1. Mg2Sn2GeO8 (C2): r2SCAN+D3(BJ)-ATM calculated bandgap energy 3.33 eV
2. AuCuMgSc (F-43m), on the lattice of MgScIrCu: DFT (LDA) calculated bandgap energy 0.00 eV
3. O2Se (C2/c): LDA (VWN) calculated bandgap energy 2.28 eV
4. MnGaSn (I4mm), +1.5% biaxial strain in the (001) plane: DFT-HSE06 calculated bandgap energy 0.00 eV
5. HfSSe3Sn (P3m1): CAM-B3LYP calculated bandgap energy 3.50 eV
6. Al2Ir3Sc (P4/mmm): rSCAN calculated bandgap energy 0.00 eV
7. PdPt3Si2Y2 (P3m1), on the lattice of Y2Pt3PdGa2: PBEsol+DMFT calculated bandgap energy 0.00 eV
8. Rh2ZnAl (P4/mmm): WC calculated bandgap energy 0.00 eV
9. PRhS (P213): DFT (LDA) calculated bandgap energy 1.49 eV
10. Cu3TiZn4 (P4/mmm): DFT-r2SCAN calculated bandgap energy 0.00 eV
11. AsLa2NbO8 (I-4m2), +1% biaxial strain in the (100) plane: revM11 calculated bandgap energy 11.53 eV
12. As2BaCu2 (P4/nmm), +2.4% shear strain between [001] and [100]: HSE03 calculated bandgap energy 0.00 eV
13. Al3Ge (Pm-3m): DFT-HSE06 calculated bandgap energy 0.00 eV
14. ScAg3As2O8 (C2/m), at 4 GPa: DFT-HSE06 (remark: doubtful: two programs disagree under PBEsol) calculated bandgap energy 2.71 eV
15. Ge2NbSb2Zr (P4mm): HISS calculated bandgap energy 0.00 eV
16. Ba2CrNbO2S4 (I4/mmm): HISS (remark: not the ground state) calculated bandgap energy 1.54 eV
17. AgBiCu2 (Pmmn), on the lattice of InCu2Bi: DFT-HSE06 calculated bandgap energy 0.00 eV
18. Al3PAs2 (Imm2): DFT-HSE06 calculated bandgap energy 2.12 eV
19. Cd3N2 (C2/m): HSEsol calculated bandgap energy 0.00 eV
20. AgBS2 (C2/c): GW (G0W0 from PBEsol) calculated bandgap energy 2.51 eV
21. CNNbW (Pmma), on the lattice of TaNbCN: DFT-HSE06 calculated bandgap energy 0.00 eV
22. K2Te (P4/nmm): DFT-r2SCAN calculated bandgap energy 2.33 eV
23. As4Ca3Ga2 (C2/c): DFT-HSE06 calculated bandgap energy 1.21 eV
24. Ga2SSe2 (Cm), -3% biaxial strain in the (100) plane: rVV10 calculated bandgap energy 0.60 eV
25. NaRbS2Zn (C2/c): PBEsol+D3(BJ) calculated bandgap energy 2.37 eV
26. BF2 (P21/c), at 1 GPa: r2SCAN+D3(BJ) calculated bandgap energy 5.55 eV
27. Ga7PSb6 (I-4m2): HISS calculated bandgap energy 1.10 eV
28. In3Ga2P4Sb (Cm), +2.25% shear strain between [100] and [010]: DFT-HSE06 calculated bandgap energy 1.17 eV
29. Cd2RhScZn2 (Imm2): HSE12 calculated bandgap energy 0.25 eV
30. AgPt3 (Pmmm), on the lattice of RhPt3: DFT-r2SCAN calculated bandgap energy 0.00 eV
31. Ag2SiSe3 (Imm2): DFT-HSE06 calculated bandgap energy 0.57 eV
32. CsTl2BiF6 (R3): r2SCAN+rVV10 calculated bandgap energy 4.31 eV